Calculated properties

GGA-PBEsol predicts that Co₃Ru₃Ni₂Cu₆ intermetallic (Amm2, #38) has an enthalpy of formation of 0.15 eV/atom.
HISS predicts that the (100) surface of Pd3Se (Cmcm) (11.5 Å film) (remark: doubtful: it includes the strain energy of another functional's geometry) has an E_surf of 1.23 J/m2.